First-principles data

Calculations on CoFe₃Pr₂Ge₄ [P4̄m2] with r2SCAN yield a ρλ product of 34.2 10⁻¹⁶ Ω m², a (ρλ)_min (best transport axis) of 30.1 10⁻¹⁶ Ω m², a ρλ figure of merit along the least favorable axis of 36.7 10⁻¹⁶ Ω m² and a transport spin polarisation Pt (negative for minority spin) of 0.00 %.